First-principles data

Calculations on Mg5CuAg2 (space group Pbam) with DFT (r2SCAN) yield a Vzz at the Cu nucleus of 0.68 ×10²¹ V/m², an EFG asymmetry parameter η at the Cu site of 0.81, a Cu quadrupolar coupling magnitude of 3.60 MHz, a highest Cu NQR frequency of 1.99 MHz, a Vzz at the Ag nucleus of -1.24 ×10²¹ V/m² and an EFG asymmetry parameter η at the Ag site of 0.98.

Calculations on CaSnF4 (space group P4/mmm, tetragonal) with DFT (r2SCAN) yield a Vzz at the F nucleus of -0.67 ×10²¹ V/m² and an EFG asymmetry parameter η at the F site of 0.25.

With DFT (r2SCAN), we obtain for CaAgAs (space group Pnma, orthorhombic) a Vzz at the As nucleus of 12.7 ×10²¹ V/m², an EFG asymmetry parameter η at the As site of 0.46, an As quadrupolar coupling magnitude of 95.9 MHz and a highest As NQR frequency of 49.6 MHz.

Calculations on Ti3Te (space group P2_1/m, monoclinic) with DFT (r2SCAN) yield a Vzz at the Te nucleus of -10.7 ×10²¹ V/m² and an EFG asymmetry parameter η at the Te site of 0.59.

Calculations on SnTe2S6 (space group C2/m, monoclinic) with r2SCAN+rVV10 yield a Vzz at the Sn nucleus of -8.19 ×10²¹ V/m², an EFG asymmetry parameter η at the Sn site of 0.25, a Vzz at the Te nucleus of 2.96 ×10²¹ V/m² and an EFG asymmetry parameter η at the Te site of 0.90.

Calculations on Sr3Sc2In9 (space group Immm) with DFT (r2SCAN) yield a Vzz at the Sc nucleus of -0.60 ×10²¹ V/m², an EFG asymmetry parameter η at the Sc site of 0.44, a Sc quadrupolar coupling magnitude of 3.19 MHz and a highest Sc NQR frequency of 0.671 MHz.

With r2SCAN+rVV10, we obtain for BiBr11 (space group P-1) a Vzz at the Bi nucleus of 34.4 ×10²¹ V/m², an EFG asymmetry parameter η at the Bi site of 0.77, a Bi quadrupolar coupling magnitude of 351 MHz and a highest Bi NQR frequency of 55.5 MHz.

With DFT (r2SCAN), we obtain for Hf2Fe3Si4 (space group Cmce, orthorhombic) a Vzz at the Hf nucleus of 17.1 ×10²¹ V/m², an EFG asymmetry parameter η at the Hf site of 0.77, a Hf quadrupolar coupling magnitude of 1390 MHz and a highest Hf NQR frequency of 279 MHz.

Calculations on Mg2Ir5SnSi2 (space group P4/mbm) with DFT (r2SCAN) yield a Vzz at the Mg nucleus of 0.91 ×10²¹ V/m², an EFG asymmetry parameter η at the Mg site of 0.55, a Mg quadrupolar coupling magnitude of 4.36 MHz, a highest Mg NQR frequency of 1.24 MHz, a Vzz at the Sn nucleus of 3.96 ×10²¹ V/m² and an EFG asymmetry parameter η at the Sn site of 0.00.

Calculations on MnPd14Au (space group P4/mmm, tetragonal) with DFT (r2SCAN) yield a Vzz at the Mn nucleus of -0.65 ×10²¹ V/m², an EFG asymmetry parameter η at the Mn site of 0.00, a Mn quadrupolar coupling magnitude of 5.16 MHz and a highest Mn NQR frequency of 1.55 MHz.

Calculations on Y2CoAlO6 (space group P21/c) with r2SCAN+U yield a Vzz at the Al nucleus of -0.41 ×10²¹ V/m², an EFG asymmetry parameter η at the Al site of 0.65, an Al quadrupolar coupling magnitude of 1.45 MHz and a highest Al NQR frequency of 0.407 MHz.

With DFT (r2SCAN), we obtain for Y2Ni3Ru (space group R-3m, rhombohedral) a Vzz at the Y nucleus of 1.01 ×10²¹ V/m², an EFG asymmetry parameter η at the Y site of 0.00, a Vzz at the Ni nucleus of -2.13 ×10²¹ V/m², an EFG asymmetry parameter η at the Ni site of 0.34, a Ni quadrupolar coupling magnitude of 8.35 MHz and a highest Ni NQR frequency of 4.25 MHz.

With r2SCAN+U, we obtain for ZnScCrO4 (space group Imma) a Vzz at the Zn nucleus of -0.39 ×10²¹ V/m², an EFG asymmetry parameter η at the Zn site of 0.32, a Zn quadrupolar coupling magnitude of 1.15 MHz, a highest Zn NQR frequency of 0.338 MHz, a Vzz at the Sc nucleus of -2.10 ×10²¹ V/m² and an EFG asymmetry parameter η at the Sc site of 0.77.

Calculations on Ba3CaPdO6 (space group R-3c, rhombohedral) with DFT (r2SCAN) yield a Vzz at the Ba nucleus of -12.3 ×10²¹ V/m², an EFG asymmetry parameter η at the Ba site of 0.94, a Ba quadrupolar coupling magnitude of 70.4 MHz, a highest Ba NQR frequency of 40.0 MHz, a Vzz at the Ca nucleus of -5.83 ×10²¹ V/m² and an EFG asymmetry parameter η at the Ca site of 0.00.

Calculations on ordered Rb0.2K0.8Cl (space group C2/m, monoclinic) with r2SCAN+rVV10 yield a Vzz at the Rb nucleus of 1.06 ×10²¹ V/m², an EFG asymmetry parameter η at the Rb site of 0.41, a Rb quadrupolar coupling magnitude of 3.43 MHz and a highest Rb NQR frequency of 1.76 MHz.

Calculations on FeCo2Ga4 (space group I4/mmm, tetragonal) with DFT (r2SCAN) yield a Vzz at the Fe nucleus of -1.20 ×10²¹ V/m², an EFG asymmetry parameter η at the Fe site of 0.00, a Vzz at the Co nucleus of -3.06 ×10²¹ V/m², an EFG asymmetry parameter η at the Co site of 0.54, a Co quadrupolar coupling magnitude of 31.1 MHz and a highest Co NQR frequency of 6.46 MHz.